DFT results

underdense amorphous InGaZnO₄ of density 4.75 g/cm³, Ga atom (with a share of the trapped electrons; neighbours O at 1.89, 1.90 and 2.03 Å; nearest metal In at 2.71 Å; 2.91 Å from the defect) at an O vacancy holding one H (charge -1; as H on metal; the missing O was bonded to 2 Ga and 1 Zn; nearest metals Zn at 1.7 Å, Ga at 1.7 Å, Ga at 2.9 Å, Ga at 3.5 Å and In at 3.8 Å) by r²SCAN (remark: not checked against measurements; a learned potential made the glass; metals trap two of the electrons, and in HSE06 such forms are almost never as stable as charge +1; without the cell's charged background, about 0.2 eV higher per unit of positive charge; with the core hole its sign may differ) => initial-state ΔBE(Ga 1s) vs. the Ga mean in the defect-free film 0.05 eV, initial-state contribution to the Ga 1s binding energy shift, referenced to the same atom with no defect present 0.31 eV